We ran PET-OMat-S (machine-learned potential) on the neutral Ge vacancy (site 1 of 9) in Ge9Si5 in Cm, monoclinic (in the silicon-rich limit, using a cell of 42 atoms) and found that its E_f is 2.51 eV. When the neutral Sb vacancy in nickel diantimonide in Pa-3, cubic (in the nickel-rich limit, using a cell of 24 atoms) is calculated with AM05 (remark: doubtful: it includes the strain energy of another functional's geometry), the E_f is 2.01 eV. We ran DFT-HSE06 on the neutral B interstitial in Ba4ScNb3O12 in Im-3m, cubic (40-atom supercell, referenced to the pure elements) (remark: doubtful: it includes the strain energy of another functional's geometry) and found that its E_f is 3.81 eV. When neutral Zn on the Sc site in Sc3Co2Zn3 in P-62m, hexagonal (24-atom supercell, referenced to the pure elements) is calculated with DFT (LDA) (remark: doubtful: it includes the strain energy of another functional's geometry), the E_f is 1.53 eV. When the neutral Y self-interstitial in Y8GeP3Te4 in R-3m, rhombohedral (32-atom supercell, referenced to the pure elements) is calculated with DFT-HSE06 (remark: doubtful: it includes the strain energy of another functional's geometry), the E_f is 4.42 eV. We ran N12 on neutral Sn on the Al site (4-fold site) in Ba3Sr2Al5Sn in P-6m2, hexagonal (33-atom supercell, referenced to the pure elements) (remark: doubtful: it includes the strain energy of another functional's geometry) and found that its E_f is -0.48 eV. We ran DFT-r2SCAN on the neutral H interstitial in CsLiCdO2 in C2/m, monoclinic (30-atom supercell, referenced to the pure elements) and found that its E_f is 0.98 eV. When the neutral H interstitial in Mg4Pt2Ag in R-3m, rhombohedral (28-atom supercell, referenced to the pure elements) is calculated with DFT-PBEsol, the E_f is -0.14 eV. When a neutral Sb-on-I antisite in SbSI in C2/m (36-atom cell, from the pure elements) is calculated with PET-OMat-S+D3(BJ) (machine-learned potential), the E_f is 2.64 eV. We ran optB88-vdW on the neutral In self-interstitial in ordered InGaSe2.5Te0.5 in P1, triclinic (30-atom supercell, referenced to the pure elements) (remark: doubtful: it includes the strain energy of another functional's geometry) and found that its E_f is 0.64 eV. We ran DFT-PBEsol on the neutral O vacancy (4-fold site) in FeBiO4 in Cmmm, orthorhombic (24-atom supercell, referenced to the pure elements) (remark: doubtful: a label or description may not fit the structure that was computed) and found that its E_f is 0.57 eV. We ran optB86b-vdW on the neutral Ni vacancy (next to 2 Co, 4 Fe and 6 Ni) in Fe3Co2Pt3Ni4 in Pm, monoclinic (24-atom supercell, referenced to the pure elements) (remark: doubtful: it includes the strain energy of another functional's geometry) and found that its E_f is 1.99 eV.